DFT results

[GGA-PBE] RhPtCuAl (space group F-43m), at a pressure of 9 GPa: density of states within about 0.2 eV of the Fermi level = 0.721 states/eV per atom, mean Fermi velocity = 3.837 10⁵ m/s
[GGA-PBEsol] TaMo3As4 (space group P-6m2): density of states within about 0.2 eV of the Fermi level = 0.390 states/eV per atom